First-principles data

Within transition-state theory on optB88-vdW//r2SCAN+rVV10 (no better than guessing on published processes), the initial uptake of bis(tert-butylimido)bis(dimethylamido)molybdenum after the inhibitor acetic acid (100 Pa; a layer with a one-molecule gap in each cell wherever it stays) on TiN(100) (bare) versus OH-terminated a-SiO₂ at 4.1 per nm² (p_precursor = 10 Pa) (remark: r2SCAN+rVV10 missed its lab check on sticking probabilities; first steps on ideal surfaces, not a film's selectivity; one patch of a glass that a learned potential made; the slab has a lower form; this approach missed its lab check on selectivity; uptake on SiO2 is rough; uptake on TiN(100) may be too low) is found to have a log₁₀(r(TiN(100))/r(SiO₂)), T = 150 °C of -21.0.